At the HSE06 level, HfNb2Pd15Si3 (space group Cmmm) (remark: doubtful: it includes the strain energy of another functional's geometry) shows a mixing enthalpy with respect to P4/mmm NbPd5Si and P4/mmm HfPd5Si of 2.257 meV/atom.